Computed values

Task: estimate the r2SCAN+rVV10 result for a Si atom (in C3H10NSi; bonded to N and 3 C) of reacted SiMe3(NHSiMe3) (split into C3H9Si (on O) and C3H10NSi (on Zr)) on pristine monoclinic ZrO2(-111) (adsorbate coverage of 0.75 per nm²) (remark: other products may be lower).
Answer: bond length Si-N 1.76 Å, shortest bond length Si-C 1.87 Å, longest bond length Si-C 1.88 Å and height above the adsorbate-free surface's top heavy atom 2.0 Å

Q: What does r2SCAN with half a core hole give for an O atom (of a hydroxyl; neighbours Ga at 1.90 Å (which has 4 O), Ga at 1.97 Å (5 O); H at 0.971 Å; 0.97 Å from the defect) at interstitial H (charge +1; as a hydroxyl; nearest metals Ga at 2.4 Å, Ga at 2.4 Å, Zn at 2.4 Å, Ga at 2.7 Å and Zn at 2.8 Å) in amorphous In-Ga-Zn-O (In:Ga:Zn = 1:2:1) (1 eV line broadening, absolute energy scale set by the measured peak of ZnO) (remark: such values missed their lab check; a learned potential made the glass)?
A: The onset of the O K-edge absorption (where the cross-section reaches 0.25 Mb) is 534.74 eV, the centroid of the O K-edge absorption (over 528 to 548 eV) is 540.23 eV and the peak energy of the O K-edge absorption (the only peak) is 537.8 eV.

Task: estimate the HSE06 result for oxygen vacancy near the interface of (0001)-oriented Al0.25Ga0.75N with Al2O3 (2.9 Å into amorphous Al2O3 from interface 2 (N face, (000-1), of Al0.25Ga0.75N), site bonded to 3 Al) (remark: one site in one model; a metastable level; includes a wider rearrangement of the stack; a lower structure may be missing; this method missed its lab check).
Answer: transition level above valence band of Al0.25Ga0.75N (+2/+1) 2.34 eV, transition level below conduction band of Al0.25Ga0.75N (+2/+1) 1.37 eV, transition level above valence band of amorphous Al2O3 (+2/+1) 3.14 eV and transition level below conduction band of amorphous Al2O3 (+2/+1) 2.30 eV

Q: What does r2SCAN+rVV10//rev-vdW-DF2 give for Mo(C2H5)F3 adsorbed on the Mo(110) surface (remark: the same calculation in rev-vdW-DF2 missed its lab check)?
A: The formation energy (against Mo(s), CH4(g), HF(g) and H2(g)) is -2.45 eV.

Q: What does optB88-vdW//rev-vdW-DF2 give for cyclo[CCHCHCHCHCH] adsorbed on Al-terminated γ-TiAl(110) (remark: the same calculation in rev-vdW-DF2 missed its lab check)?
A: The formation energy (against CH4(g) and H2(g)) is 6.50 eV.

Task: estimate the transition-state theory on RPBE with r2SCAN+rVV10's prefactor result for a single Cu adatom on Cu(100) with Ag in a quarter of its top layer (remark: not checked against measurements; the added element's arrangement is assumed; the prefactor is assumed, and may be tenfold off).
Answer: rate per path of exchange with a surface atom (25 °C) 150000 s⁻¹, rate per path of exchange with a surface atom (100 °C) 4.8e+06 s⁻¹, rate per path of exchange with a surface atom (250 °C) 2.6e+08 s⁻¹ and rate per path of exchange with a surface atom (400 °C) 2.3e+09 s⁻¹

Q: What does optB88-vdW//r2SCAN+rVV10 give for the reaction O-H* + HfCp2Cl2 → O-Hf(C5H5)2Cl* + HCl (HfCp2Cl2 = dichlorobis(cyclopentadienyl)hafnium) at a full inhibitor layer of bis(dimethylamino)dimethylsilane (bound by SiMe2(NMe2)2 + H* → SiC4H12N* + C2H7N; 1.7 per nm²) on a-HfO2 with an OH site density of 6.7 sites/nm² (1.19 nm² surface unit cell) (remark: not checked against measurements; from a constrained structure, not a true saddle; one patch of a glass that a learned potential made)?
A: The transition-state energy (relative to the separated reactants) is 0.56 eV, the activation barrier (from the adsorbed state) is 1.45 eV and the shift of the transition-state energy by the inhibitor (inhibited less uninhibited surface, each at its best site) is 1.24 eV.

Task: estimate the ωB97X-D3(BJ) result for gaseous Co(NH2)(chd)⁻ (quartet, anion of: amido(1,3-cyclohexadiene)cobalt) (remark: a ground state's spin is unsure).
Answer: zero-point energy 3.931 eV